Relaxed structures from a DFT study of an ordered monolayer of the carboxylic acid C11H5F17O2 (R-COOH → RCOO* + H*, R = 1H,1H,2H,2H-perfluorodecyl, H* on a surface anion) on bare hexagonal La2O3(0001)

They can include metastable forms, forms that only their symmetry keeps from distorting, and reference structures, such as a clean host or a free molecule. Many lattices were held, and may come from another functional. Learned potentials proposed many of the starting structures, and made any amorphous part.

A slab (22 C, 34 F, 10 H, 16 La and 28 O atoms), relaxed in rev-vdW-DF2 with the first 20 atoms held:
110
Lattice="-7.8573 0 0 0 -6.8046 0 0 0 42" pbc="T T F"
O -5.894 -5.671 1
O -1.966 -5.671 1
O -3.93 -2.268 1
O -0.001 -2.268 1
La -3.93 -4.537 1.603
La -0.001 -4.537 1.603
La -5.894 -1.135 1.603
La -1.965 -1.135 1.603
O -5.895 -3.402 3.106
O -1.966 -3.402 3.106
O -3.931 0 3.106
O -0.002 0 3.106
La -5.898 -5.674 4.585
La -1.969 -5.674 4.585
La -3.933 -2.271 4.585
La -0.005 -2.271 4.585
O -3.933 -4.539 5.241
O -0.004 -4.539 5.241
O -5.897 -1.137 5.241
O -1.969 -1.137 5.241
O -1.875 -5.742 7.076
O -4.019 -2.338 7.073
O -7.787 -2.211 7.135
O -5.979 -5.61 7.152
La -0.104 -4.429 7.719
La -5.802 -1.035 7.704
La -3.858 -4.64 7.754
La -2.039 -1.238 7.755
O -2.053 -3.476 9.013
O -3.852 -0.058 9.031
O -4.412 -4.304 10.147
O -6.095 -1.311 10.117
O -1.486 -0.908 10.139
O -7.668 -4.688 10.185
La -2.097 -5.531 10.67
La -3.793 -2.133 10.669
La -5.846 -5.844 11.009
La -0.032 -2.396 11.077
O -2.167 -3.478 12.11
O -3.717 -0.043 12.108
O -0.092 -6.654 12.399
O -5.648 -2.878 12.446
H -1.997 -3.257 13.047
H -3.88 -6.707 13.061
O -5.599 -4.904 13.413
C -5.434 -3.65 13.457
C -0.449 -0.441 13.493
O -0.45 -1.701 13.605
H -1.813 -5.809 14.245
H -3.848 -2.769 14.533
C -0.922 -6.345 14.624
C -4.917 -2.988 14.723
H -0.155 -5.563 14.756
H -5.421 -2.016 14.84
H -4.88 -4.914 15.724
H -1.357 -1.343 15.761
C -1.253 -0.26 15.937
C -5.075 -3.858 15.968
H -2.195 -6.699 16.372
H -6.103 -3.798 16.357
F -6.784 -0.383 16.47
F -2.806 -3.59 16.64
C -0.175 -0.047 16.977
C -4.123 -3.445 17.068
F -0.105 -5.512 17.317
F -4.286 -2.113 17.388
F -3.974 -5.601 18.013
F -0.118 -2.198 17.955
C -0.412 -0.895 18.271
C -4.311 -4.312 18.353
F -1.745 -0.817 18.577
F -5.641 -4.279 18.671
F -6.133 -0.408 19.217
F -2.17 -3.877 19.307
C -7.46 -0.465 19.544
C -3.5 -3.89 19.624
F -0.031 -6.027 19.906
F -3.892 -2.63 19.968
F -7.142 -2.659 20.422
F -3.268 -6.088 20.514
C -7.623 -1.432 20.774
C -3.698 -4.841 20.862
F -1.1 -1.539 21.059
F -5.032 -4.895 21.16
F -1.588 -4.5 21.924
F -5.535 -1.042 21.866
C -6.882 -0.974 22.085
C -2.929 -4.399 22.161
F -7.221 -6.49 22.369
F -3.234 -3.1 22.442
F -7.097 -3.171 23.025
F -3.168 -6.586 23.111
C -7.231 -1.85 23.344
C -3.282 -5.262 23.427
F -0.672 -1.605 23.69
F -4.574 -4.999 23.782
F -1.117 -5.451 24.418
F -5.076 -2.031 24.362
C -6.336 -1.569 24.6
C -2.373 -4.988 24.673
F -6.281 -0.224 24.831
F -2.313 -3.645 24.912
F -7.006 -3.574 25.751
F -3.037 -0.194 25.82
C -6.836 -2.244 25.921
C -2.861 -5.669 25.996
F -0.142 -1.7 26.339
F -4.019 -5.126 26.43
F -1.916 -5.478 26.946
F -5.901 -2.045 26.879

A slab (22 C, 34 F, 10 H, 16 La and 28 O atoms), relaxed in rev-vdW-DF2 with the first 20 atoms held:
110
Lattice="-7.8573 0 0 0 -6.8046 0 0 0 42" pbc="T T F"
O -5.894 -5.671 1
O -1.966 -5.671 1
O -3.93 -2.268 1
O -0.001 -2.268 1
La -3.93 -4.537 1.603
La -0.001 -4.537 1.603
La -5.894 -1.135 1.603
La -1.965 -1.135 1.603
O -5.895 -3.402 3.106
O -1.966 -3.402 3.106
O -3.931 0 3.106
O -0.002 0 3.106
La -5.898 -5.674 4.585
La -1.969 -5.674 4.585
La -3.933 -2.271 4.585
La -0.005 -2.271 4.585
O -3.933 -4.539 5.241
O -0.004 -4.539 5.241
O -5.897 -1.137 5.241
O -1.969 -1.137 5.241
O -1.892 -5.636 7.026
O -4.008 -2.235 7.021
O -5.937 -5.722 7.126
O -7.822 -2.316 7.135
La -7.852 -4.545 7.744
La -3.894 -4.534 7.699
La -2.015 -1.132 7.702
La -5.898 -1.143 7.752
O -3.619 -6.633 9.289
O -2.304 -3.237 9.322
O -5.378 -3.684 9.36
O -0.532 -0.288 9.369
O -7.828 -4.388 10.295
O -5.936 -0.978 10.313
La -1.903 -5.633 10.636
La -4.028 -2.25 10.675
La -5.889 -5.507 10.842
La -0.03 -2.111 10.832
O -2.092 -1.15 11.833
O -3.824 -4.6 11.865
O -6.226 -3.137 12.468
O -7.463 -6.578 12.586
H -2.439 -1.197 12.746
H -3.447 -4.616 12.768
O -1.301 -5.216 13.179
O -4.501 -1.938 13.269
C -0.566 -6.228 13.377
C -5.388 -2.826 13.406
H -0.621 -1.364 14.287
H -5.391 -4.708 14.366
C -0.863 -0.326 14.567
C -5.485 -3.65 14.674
H -1.937 -0.253 14.8
H -6.51 -3.546 15.064
H -3.429 -3.302 15.34
H -6.829 -6.785 15.613
C -0.054 -6.749 15.814
C -4.451 -3.308 15.75
H -0.31 -5.735 16.16
H -4.642 -2.311 16.178
F -4.089 -5.576 16.378
F -0.029 -2.214 16.539
C -4.515 -4.342 16.859
C -0.363 -0.924 16.934
F -1.714 -0.932 17.205
F -5.825 -4.51 17.263
F -2.337 -4.004 17.731
F -6.108 -0.631 17.939
C -3.654 -3.995 18.119
C -7.447 -0.609 18.249
F -3.984 -2.724 18.505
F -7.792 -6.145 18.626
F -3.472 -6.213 18.961
F -7.317 -2.837 19.074
C -3.829 -4.954 19.352
C -7.693 -1.581 19.454
F -5.148 -4.952 19.706
F -1.172 -1.581 19.734
F -1.668 -4.575 20.305
F -5.572 -1.19 20.476
C -2.994 -4.569 20.63
C -6.907 -1.2 20.763
F -3.354 -3.31 21.015
F -7.291 -6.752 21.146
F -2.82 -6.797 21.476
F -6.763 -3.436 21.594
C -3.211 -5.544 21.851
C -7.145 -2.181 21.969
F -4.541 -5.564 22.159
F -0.622 -2.189 22.26
F -1.086 -5.155 22.877
F -5.017 -1.816 22.992
C -2.423 -5.154 23.155
C -6.354 -1.798 23.273
F -2.798 -3.899 23.539
F -6.713 -0.537 23.652
F -2.295 -0.582 24.021
F -6.23 -4.024 24.146
C -2.666 -6.12 24.368
C -6.601 -2.756 24.488
F -3.994 -6.115 24.69
F -0.072 -2.748 24.807
F -0.549 -5.779 25.472
F -4.482 -2.387 25.578
C -1.884 -5.754 25.675
C -5.816 -2.382 25.79
F -2.238 -4.533 26.129
F -6.185 -1.166 26.249
F -2.194 -6.673 26.618
F -6.106 -3.306 26.735

A slab (22 C, 34 F, 10 H, 16 La and 28 O atoms), relaxed in rev-vdW-DF2 with the first 20 atoms held:
110
Lattice="-7.8573 0 0 0 -6.8046 0 0 0 42" pbc="T T F"
O -5.894 -5.671 1
O -1.966 -5.671 1
O -3.93 -2.268 1
O -0.001 -2.268 1
La -3.93 -4.537 1.603
La -0.001 -4.537 1.603
La -5.894 -1.135 1.603
La -1.965 -1.135 1.603
O -5.895 -3.402 3.106
O -1.966 -3.402 3.106
O -3.931 0 3.106
O -0.002 0 3.106
La -5.898 -5.674 4.585
La -1.969 -5.674 4.585
La -3.933 -2.271 4.585
La -0.005 -2.271 4.585
O -3.933 -4.539 5.241
O -0.004 -4.539 5.241
O -5.897 -1.137 5.241
O -1.969 -1.137 5.241
O -2.027 -5.625 7.026
O -7.825 -2.224 7.003
O -5.87 -5.724 7.188
O -3.935 -2.328 7.164
La -3.933 -4.577 7.744
La -0.053 -4.493 7.709
La -5.901 -1.203 7.737
La -1.919 -1.098 7.745
O -0.243 -6.472 9.392
O -6.536 -3.639 9.38
O -3.303 -0.227 9.426
O -1.671 -3.08 9.474
O -5.792 -1.105 10.135
O -4.033 -4.463 10.251
La -6.018 -5.645 10.606
La -2.003 -5.533 10.749
La -3.76 -2.203 10.78
La -7.721 -2.208 10.868
O -7.755 -4.515 11.852
O -2.014 -0.839 11.966
O -2.641 -3.726 12.575
O -5.682 -2.338 12.685
H -7.637 -4.505 12.822
H -1.748 -1.236 12.831
O -6.559 -0.267 12.767
C -5.906 -1.229 13.295
C -1.924 -3.635 13.653
O -1.072 -2.736 13.865
H -2.047 -5.714 14.067
C -2.174 -4.772 14.634
H -4.255 -1.043 14.627
C -5.358 -1.07 14.7
H -3.244 -4.731 14.9
H -5.585 -3.2 15.047
H -5.698 -0.117 15.128
C -5.785 -2.255 15.576
H -0.24 -4.777 15.661
H -6.865 -2.202 15.789
C -1.316 -4.802 15.898
F -1.17 -0.375 15.906
H -1.538 -3.941 16.547
F -3.66 -2.442 16.621
C -1.605 -6.09 16.65
F -2.968 -6.245 16.81
C -5.016 -2.269 16.878
F -5.257 -4.6 17.171
F -5.154 -1.071 17.536
C -5.47 -3.415 17.833
F -7.444 -6.306 17.854
F -6.818 -3.268 18.03
C -0.937 -6.185 18.058
F -1.238 -1.729 18.293
F -1.173 -5.01 18.715
F -3.424 -3.643 19.014
C -1.425 -0.557 18.973
C -4.762 -3.476 19.231
F -2.756 -0.39 19.214
F -5.058 -5.819 19.549
F -4.963 -2.287 19.865
F -7.226 -0.867 20.144
C -5.261 -4.628 20.177
F -6.599 -4.455 20.388
C -0.698 -0.657 20.365
F -1.044 -2.996 20.655
F -0.861 -6.277 21.019
C -1.232 -1.807 21.296
F -3.209 -4.842 21.378
F -2.567 -1.616 21.501
C -4.548 -4.67 21.58
F -4.827 -0.212 21.919
F -4.757 -3.479 22.208
C -5.047 -5.818 22.531
F -7.054 -2.063 22.526
F -6.388 -5.666 22.737
C -0.539 -1.89 22.705
F -0.784 -4.247 22.998
F -0.748 -0.719 23.374
C -1.06 -3.061 23.606
F -3.013 -6.039 23.774
F -2.41 -2.943 23.766
C -4.355 -5.853 23.937
F -4.68 -1.401 24.345
F -4.567 -4.67 24.581
C -4.862 -0.181 24.891
F -6.959 -3.216 25.002
C -0.448 -3.125 25.045
F -6.172 -0.02 25.186
F -0.936 -4.229 25.658
F -0.795 -2.041 25.771
F -4.151 -0.113 26.041

A slab (16 La and 24 O atoms), relaxed in rev-vdW-DF2 with the first 20 atoms held:
40
Lattice="-7.8573 0 0 0 -6.8046 0 0 0 42" pbc="T T F"
O -5.894 -5.671 1
O -1.966 -5.671 1
O -3.93 -2.268 1
O -0.001 -2.268 1
La -3.93 -4.537 1.603
La -0.001 -4.537 1.603
La -5.894 -1.135 1.603
La -1.965 -1.135 1.603
O -5.895 -3.402 3.106
O -1.966 -3.402 3.106
O -3.931 0 3.106
O -0.002 0 3.106
La -5.898 -5.674 4.585
La -1.969 -5.674 4.585
La -3.933 -2.271 4.585
La -0.005 -2.271 4.585
O -3.933 -4.539 5.241
O -0.004 -4.539 5.241
O -5.897 -1.137 5.241
O -1.969 -1.137 5.241
O -1.911 -5.724 7.038
O -3.991 -2.321 7.038
O -5.974 -5.622 7.161
O -7.787 -2.219 7.161
La -0.118 -4.474 7.702
La -5.784 -1.071 7.702
La -3.857 -4.604 7.759
La -2.046 -1.202 7.76
O -1.975 -3.405 8.964
O -3.93 -0.002 8.962
O -7.708 -4.872 10.174
O -4.42 -4.252 10.189
O -6.054 -1.469 10.177
O -1.486 -0.851 10.191
La -5.716 -6.021 10.773
La -2.279 -5.461 10.82
La -0.19 -2.62 10.773
La -3.626 -2.059 10.821
O -3.897 -6.786 11.915
O -2.007 -3.385 11.916

A slab (22 C, 34 F, 10 H, 20 La and 34 O atoms), relaxed in rev-vdW-DF2 with the first 25 atoms held:
120
Lattice="-9.8216 3.4023 0 0 -6.8046 0 0 0 42" pbc="T T F"
O -1.966 -5.671 1
O -7.859 -2.269 1
O -3.93 -2.269 1
O -0.001 -2.269 1
O -5.894 1.134 1
La -3.93 -4.537 1.603
La -0.001 -4.537 1.603
La -5.894 -1.135 1.603
La -1.965 -1.135 1.603
La -7.858 2.267 1.603
O -5.895 -3.402 3.106
O -1.966 -3.402 3.106
O -7.859 0 3.106
O -3.931 0 3.106
O -0.002 0 3.106
La -1.969 -5.674 4.585
La -7.862 -2.271 4.585
La -3.933 -2.271 4.585
La -0.005 -2.271 4.585
La -5.898 1.131 4.585
O -3.933 -4.539 5.241
O -0.004 -4.539 5.241
O -5.897 -1.137 5.241
O -1.968 -1.137 5.241
O -7.861 2.265 5.241
O -1.993 -5.698 6.995
O -7.831 -2.298 7.003
O -3.859 -2.276 7.11
O -5.966 1.149 7.058
O -0.006 -2.225 7.198
La -3.946 -4.582 7.699
La -0.002 -4.574 7.691
La -5.873 -1.138 7.698
La -7.882 2.323 7.749
La -1.949 -1.074 7.766
O -0.02 -6.318 9.179
O -4.282 0.067 9.272
O -2.074 -3.876 9.42
O -5.585 -3.402 9.352
O -7.622 -0.485 9.409
O -8.048 2.125 10.234
O -1.9 -1.247 10.277
La -3.836 -2.418 10.649
La -6.004 1.062 10.677
La -1.801 -5.773 10.782
La -7.88 -2.383 10.761
La -0.024 -2.525 10.945
O -9.748 -1.328 11.628
O -3.967 -4.726 11.705
O -5.69 -1.201 11.772
H -3.911 -4.537 12.662
O -6.831 -3.863 12.736
O -2.246 -2.711 12.714
H -5.856 -1.237 12.734
O -7.654 0.85 12.797
O -0.737 -1.071 13.036
C -7.421 1.983 13.342
C -1.649 -1.858 13.46
F -3.541 0.333 13.963
H -8.76 -2.678 14.663
C -7.826 2.162 14.795
C -2.002 -1.886 14.936
H -7.012 -2.633 14.988
H -8.769 1.62 14.951
H -2.932 -2.449 15.059
C -7.944 -3.175 15.213
F -4.56 -4.576 15.312
C -3.41 0.139 15.339
H -1.292 0.135 15.283
H -1.206 -2.471 15.429
H -7.063 1.646 15.404
C -2.094 -0.534 15.627
F -4.499 -0.626 15.71
F -2.386 -4.601 15.778
C -3.572 -5.257 15.98
F -9.407 -1.036 16.483
C -8.197 -3.067 16.699
H -1.993 -0.649 16.714
F -7.245 -0.914 16.978
F -9.33 3.024 17.061
C -8.398 -1.611 17.221
F -7.146 -3.625 17.399
F -4.393 -2.88 17.371
C -3.916 -5.218 17.51
F -5.196 1.157 17.66
C -3.743 -3.79 18.154
F -2.41 -3.485 18.154
F -3.085 0.726 18.18
F -9.525 0.762 18.52
C -8.784 -1.486 18.742
F -0.234 -5.364 18.89
F -7.445 0.425 19.232
C -8.731 -0.022 19.308
F -7.936 -2.259 19.482
F -5.028 -1.406 19.47
C -4.264 -3.663 19.632
F -5.559 -4.074 19.694
F -2.917 -1.732 20.082
C -4.195 -2.2 20.207
F -3.498 -4.486 20.409
F -0.145 -1.028 20.604
C -9.207 0.121 20.8
F -0.677 -3.712 20.893
F -7.865 2.055 21.254
C -9.143 1.589 21.361
F -8.415 -0.674 21.578
F -5.448 0.186 21.616
C -4.616 -2.075 21.71
F -5.89 -2.54 21.859
F -3.346 -0.087 22.203
C -4.587 -0.616 22.281
F -3.776 -2.826 22.478
F -0.496 -6.186 22.699
C -9.576 1.731 22.86
F -1.034 -2.121 23.008
F -8.27 -3.13 23.425
C -9.532 3.193 23.422
F -4.957 -0.663 23.58
F -8.748 0.978 23.641
F -0.166 -0.234 24.694

A slab (22 C, 34 F, 10 H, 20 La and 34 O atoms), relaxed in rev-vdW-DF2 with the first 25 atoms held:
120
Lattice="-9.8216 3.4023 0 0 -6.8046 0 0 0 42" pbc="T T F"
O -1.966 -5.671 1
O -7.859 -2.269 1
O -3.93 -2.269 1
O -0.001 -2.269 1
O -5.894 1.134 1
La -3.93 -4.537 1.603
La -0.001 -4.537 1.603
La -5.894 -1.135 1.603
La -1.965 -1.135 1.603
La -7.858 2.267 1.603
O -5.895 -3.402 3.106
O -1.966 -3.402 3.106
O -7.859 0 3.106
O -3.931 0 3.106
O -0.002 0 3.106
La -1.969 -5.674 4.585
La -7.862 -2.271 4.585
La -3.933 -2.271 4.585
La -0.005 -2.271 4.585
La -5.898 1.131 4.585
O -3.933 -4.539 5.241
O -0.004 -4.539 5.241
O -5.897 -1.137 5.241
O -1.968 -1.137 5.241
O -7.861 2.265 5.241
O -1.992 -5.694 7.022
O -7.84 -2.31 6.995
O -5.94 1.175 7.023
O -3.866 -2.292 7.082
O -0.012 -2.208 7.277
La -3.945 -4.587 7.703
La -9.81 -1.175 7.73
La -5.874 -1.135 7.711
La -7.838 2.311 7.714
La -2.013 -1.08 7.762
O -4.287 0.125 9.159
O -5.652 -3.224 9.327
O -1.839 -3.806 9.438
O -9.795 -2.844 9.38
O -7.716 -0.489 9.353
O -1.98 -1.184 10.249
O -7.94 2.129 10.173
La -3.827 -2.529 10.748
La -7.778 -2.4 10.68
La -0.03 -2.385 10.702
La -5.89 1.08 10.744
La -1.893 -5.737 10.839
O -3.929 -4.699 11.389
O -5.657 -1.198 11.802
O -9.674 -1.258 11.861
O -1.86 -2.693 12.628
O -6.889 -3.866 12.725
H -5.841 -1.245 12.76
H -9.61 -1.023 12.807
O -7.769 0.866 12.776
O -0.761 -0.746 12.881
C -1.516 -1.675 13.327
C -7.508 1.992 13.322
F -3.623 0.465 13.807
H -8.781 -2.638 14.617
H -2.929 -2.26 14.808
C -1.993 -1.688 14.769
C -7.909 2.183 14.776
H -8.865 1.668 14.943
H -7.034 -2.639 14.97
H -1.355 0.351 15.134
F -4.691 -4.462 15.178
C -7.986 -3.149 15.185
C -3.472 0.289 15.177
H -1.253 -2.293 15.324
H -7.156 1.652 15.385
C -2.138 -0.346 15.466
F -2.508 -4.412 15.589
F -4.536 -0.505 15.573
C -3.668 -5.109 15.816
F -9.401 -0.948 16.399
H -2.041 -0.464 16.553
C -8.27 -3.019 16.662
F -7.245 -0.9 16.938
F -9.441 3.121 16.996
F -4.481 -2.753 17.237
C -8.428 -1.552 17.166
C -3.977 -5.085 17.356
F -7.26 -3.611 17.391
F -5.249 1.275 17.532
C -3.805 -3.659 18.004
F -2.475 -3.34 17.98
F -3.125 0.865 18.009
F -9.536 0.857 18.435
C -8.837 -1.401 18.678
F -0.299 -5.252 18.809
C -8.762 0.064 19.235
F -7.469 0.489 19.166
F -5.063 -1.288 19.347
F -8.015 -2.185 19.436
C -4.296 -3.545 19.494
F -5.586 -3.969 19.58
F -2.951 -1.615 19.954
C -4.228 -2.086 20.078
F -3.508 -4.366 20.251
F -0.165 -0.921 20.515
C -9.25 0.221 20.722
F -0.725 -3.598 20.805
F -7.892 2.141 21.178
C -9.175 1.69 21.279
F -8.473 -0.579 21.511
F -5.461 0.301 21.505
C -4.653 -1.969 21.582
F -5.933 -2.418 21.723
F -3.364 0.002 22.095
C -4.609 -0.515 22.165
F -3.825 -2.737 22.346
F -0.542 -6.079 22.619
C -9.619 1.839 22.775
F -1.081 -2.003 22.911
F -8.307 -3.022 23.318
C -9.568 3.302 23.333
F -4.983 -0.57 23.463
F -8.803 1.082 23.565
F -0.186 -0.123 24.612

A slab (22 C, 34 F, 10 H, 20 La and 34 O atoms), relaxed in rev-vdW-DF2 with the first 25 atoms held:
120
Lattice="-9.8216 3.4023 0 0 -6.8046 0 0 0 42" pbc="T T F"
O -1.966 -5.671 1
O -7.859 -2.269 1
O -3.93 -2.269 1
O -0.001 -2.269 1
O -5.894 1.134 1
La -3.93 -4.537 1.603
La -0.001 -4.537 1.603
La -5.894 -1.135 1.603
La -1.965 -1.135 1.603
La -7.858 2.267 1.603
O -5.895 -3.402 3.106
O -1.966 -3.402 3.106
O -7.859 0 3.106
O -3.931 0 3.106
O -0.002 0 3.106
La -1.969 -5.674 4.585
La -7.862 -2.271 4.585
La -3.933 -2.271 4.585
La -0.005 -2.271 4.585
La -5.898 1.131 4.585
O -3.933 -4.539 5.241
O -0.004 -4.539 5.241
O -5.897 -1.137 5.241
O -1.968 -1.137 5.241
O -7.861 2.265 5.241
O -9.799 1.13 6.956
O -1.93 -5.621 7.052
O -3.988 -2.385 7.102
O -7.852 -2.167 7.102
O -5.941 1.088 7.162
La -3.938 -4.659 7.723
La -0.01 -4.453 7.7
La -1.949 -1.175 7.664
La -7.941 2.328 7.728
La -5.822 -1.149 7.789
O -3.572 -0.259 9.011
O -0.066 -6.685 9.347
O -1.708 -3.177 9.347
O -6.59 -3.539 9.437
O -8.226 0.317 9.524
O -4.112 -4.588 10.166
La -2.08 -5.706 10.528
O -5.803 -0.965 10.481
La -3.847 -2.253 10.692
La -7.865 -2.006 10.718
La -6.182 1.346 10.828
La -0.165 -2.136 10.962
O -2.102 -0.969 11.521
O -0.196 -4.607 11.678
O -8.057 2.692 11.898
H -0.521 -4.434 12.585
O -2.823 -3.989 12.59
O -5.057 -3.752 12.678
O -7.359 -0.254 12.694
H -8.162 2.452 12.842
C -3.971 -4.335 13.026
H -4.508 0.415 13.32
O -9.23 0.711 13.501
C -8.289 -0.129 13.582
H -2.022 0.557 13.703
C -4.079 1.245 13.923
H -8.867 -2.018 14.314
H -6.282 -1.862 14.417
C -2.73 0.826 14.502
F -3.146 -1.515 14.648
C -8.326 -1.139 14.722
H -4.818 1.456 14.71
H -2.302 -5.149 15.086
C -6.955 -1.582 15.244
F -0.508 -0.723 15.327
F -7.345 -3.931 15.402
C -2.855 -0.389 15.394
H -8.951 -0.734 15.529
H -6.48 -0.765 15.809
F -4.766 -3.236 16.182
C -7.093 -2.791 16.155
C -1.549 -0.633 16.211
F -3.892 -0.227 16.295
F -1.609 -3.008 16.355
F -1.367 -6.321 16.983
C -5.83 -3.051 17.034
F -8.163 -2.635 17.015
C -1.526 -1.89 17.142
F -8.989 1.208 17.223
F -6.048 1.396 17.301
F -5.62 -1.915 17.763
C -5.876 -4.262 18.03
C -0.245 -2.017 18.048
F -2.621 -1.832 17.954
F -3.519 -4.628 18.091
F -0.479 -4.359 18.377
F -0.088 -0.866 18.755
C -4.585 -4.425 18.921
F -6.945 -4.094 18.86
C -0.294 -3.203 19.075
F -7.758 -0.18 19.142
F -4.825 0.035 19.279
F -4.401 -3.271 19.62
F -1.356 -3.003 19.91
F -2.27 -5.945 20.02
C -8.829 0.037 19.964
C -4.636 1.198 19.96
F -9.086 -2.314 20.297
F -8.633 1.187 20.671
C -3.343 1.046 20.845
F -5.694 1.409 20.799
C -8.899 -1.152 20.981
F -6.539 -1.605 21.111
F -3.534 -1.318 21.163
F -3.166 -4.612 21.563
F -0.128 -4.354 21.832
C -7.628 -1.353 21.87
C -3.378 -0.154 21.854
F -1.002 -0.547 21.973
F -7.395 -0.271 22.641
F -7.844 -2.42 22.674
C -2.095 -0.327 22.736
F -4.43 0.005 22.709
F -1.883 -6.048 23.513
F -2.281 -1.403 23.536

A slab (20 La and 30 O atoms), relaxed in rev-vdW-DF2 with the first 25 atoms held:
50
Lattice="-9.8216 3.4023 0 0 -6.8046 0 0 0 42" pbc="T T F"
O -1.966 -5.671 1
O -7.859 -2.269 1
O -3.93 -2.269 1
O -0.001 -2.269 1
O -5.894 1.134 1
La -3.93 -4.537 1.603
La -0.001 -4.537 1.603
La -5.894 -1.135 1.603
La -1.965 -1.135 1.603
La -7.858 2.267 1.603
O -5.895 -3.402 3.106
O -1.966 -3.402 3.106
O -7.859 0 3.106
O -3.931 0 3.106
O -0.002 0 3.106
La -1.969 -5.674 4.585
La -7.862 -2.271 4.585
La -3.933 -2.271 4.585
La -0.005 -2.271 4.585
La -5.898 1.131 4.585
O -3.933 -4.539 5.241
O -0.004 -4.539 5.241
O -5.897 -1.137 5.241
O -1.968 -1.137 5.241
O -7.861 2.265 5.241
O -1.967 -5.67 7.031
O -7.864 -2.268 7.031
O -3.936 -2.273 7.028
O -0.003 -2.274 7.027
O -5.894 1.13 7.027
La -3.932 -4.539 7.689
La -0.004 -4.536 7.689
La -5.898 -1.135 7.688
La -1.969 -1.138 7.689
La -7.86 2.265 7.69
O -5.908 -3.41 9.173
O -1.971 -3.392 9.172
O -7.854 0.008 9.172
O -3.922 -0.008 9.174
O -0.006 -0.018 9.178
La -1.969 -5.678 10.684
La -7.859 -2.274 10.684
La -3.93 -2.27 10.686
La -0.005 -2.268 10.684
La -5.9 1.131 10.687
O -3.932 -4.539 11.292
O -0.003 -4.54 11.285
O -5.897 -1.138 11.296
O -1.969 -1.136 11.31
O -7.86 2.267 11.308

A slab (11 C, 17 F, 5 H, 12 La and 20 O atoms), relaxed in rev-vdW-DF2 with the first 15 atoms held:
65
Lattice="-5.893 -3.4023 0 0 -6.8046 0 0 0 42" pbc="T T F"
O -1.966 -5.671 1
O -3.93 -2.269 1
O -0.001 -2.269 1
La -3.93 -4.537 1.603
La -0.001 -4.537 1.603
La -1.965 -1.135 1.603
O -3.931 -6.804 3.106
O -0.002 -6.804 3.106
O -1.966 -3.402 3.106
La -1.969 -5.674 4.585
La -3.933 -2.271 4.585
La -0.005 -2.271 4.585
O -3.933 -4.539 5.241
O -0.004 -4.539 5.241
O -1.968 -1.137 5.241
O -1.977 -5.731 7.022
O -3.9 -9.039 7.086
O -0.031 -2.246 7.056
La -3.912 -4.527 7.7
La -0.046 -4.528 7.729
La -1.95 -1.141 7.71
O -1.981 -3.871 9.227
O -5.607 -9.976 9.329
O -4.295 -6.549 9.402
O -1.98 -1.185 10.181
La -3.973 -9.021 10.717
La -2.106 -5.661 10.793
La -5.81 -5.453 10.818
O -3.892 -4.372 11.552
O -0.146 -4.375 11.782
H 0 -4.556 12.733
O -3.208 -7.557 12.759
O -0.988 -7.21 12.754
C -2.034 -7.793 13.205
H -3.43 -3.41 13.65
H -0.959 -2.65 13.998
C -1.831 -2.037 14.285
C -3.053 -2.916 14.566
F -1.769 -4.884 14.94
F -4.37 -5.588 14.997
H -3.871 -2.319 14.996
H -1.516 -1.499 15.196
C -2.675 -4.011 15.537
C -3.877 -4.864 16.053
F -4.854 -4 16.475
F -2.04 -3.478 16.643
F -5.103 -7.562 16.671
F -2.525 -6.668 16.833
C -3.546 -5.846 17.234
C -4.741 -6.747 17.709
F -5.786 -5.933 18.031
F -3.131 -5.107 18.301
F -0.216 -5.869 18.469
F -3.406 -8.507 18.59
C -4.411 -7.655 18.952
C -5.622 -8.502 19.487
F -0.707 -4.243 19.905
F -3.983 -6.865 19.979
F -4.288 -3.516 20.306
F -1.038 -0.931 20.257
C -5.267 -9.45 20.686
C -0.567 -6.911 21.219
F -4.814 -8.7 21.732
F -1.574 -6.132 21.666
F -0.114 -0.861 22.246

A slab (11 C, 17 F, 5 H, 12 La and 20 O atoms), relaxed in rev-vdW-DF2 with the first 15 atoms held:
65
Lattice="-5.893 -3.4023 0 0 -6.8046 0 0 0 42" pbc="T T F"
O -1.966 -5.671 1
O -3.93 -2.269 1
O -0.001 -2.269 1
La -3.93 -4.537 1.603
La -0.001 -4.537 1.603
La -1.965 -1.135 1.603
O -3.931 -6.804 3.106
O -0.002 -6.804 3.106
O -1.966 -3.402 3.106
La -1.969 -5.674 4.585
La -3.933 -2.271 4.585
La -0.005 -2.271 4.585
O -3.933 -4.539 5.241
O -0.004 -4.539 5.241
O -1.968 -1.137 5.241
O -1.962 -5.729 7.02
O -3.904 -2.254 7.054
O -0.041 -2.231 7.091
La -1.993 -7.939 7.71
La -3.891 -4.532 7.73
La -0.019 -4.533 7.704
O -4.231 -6.584 9.306
O -1.928 -3.884 9.25
O -5.536 -9.954 9.407
O -1.979 -1.182 10.18
La -5.873 -5.639 10.679
La -4.02 -8.874 10.848
La -1.816 -5.672 10.813
O -0.026 -4.359 11.552
O -3.788 -4.442 11.784
H -4.071 -4.587 12.709
O -0.656 -0.547 12.674
O -2.89 -7.513 12.878
C -1.709 -1.01 13.247
H -3.294 -3.14 14.014
H -0.719 -2.72 14.035
C -1.477 -1.994 14.381
C -2.734 -2.72 14.863
F -1.542 -4.768 15.11
H -1.006 -1.436 15.208
F -4.143 -5.344 15.327
H -3.412 -2.038 15.397
C -2.346 -3.859 15.781
C -3.552 -4.659 16.364
F -1.61 -3.375 16.845
F -4.461 -3.759 16.851
F -4.741 -7.393 16.974
F -2.195 -6.495 17.069
C -3.193 -5.668 17.513
C -4.386 -6.566 18.004
F -5.437 -5.754 18.314
F -2.736 -4.949 18.576
F -5.769 -9.063 18.773
F -3.038 -8.301 18.913
C -4.056 -7.458 19.258
C -5.265 -8.31 19.792
F -0.34 -4.05 20.232
F -3.645 -6.653 20.28
F -3.947 -3.355 20.557
F -0.702 -0.728 20.565
C -4.9 -9.276 20.973
C -0.2 -6.724 21.525
F -4.405 -8.547 22.015
F -1.188 -5.937 22
F -5.63 -4.092 22.535
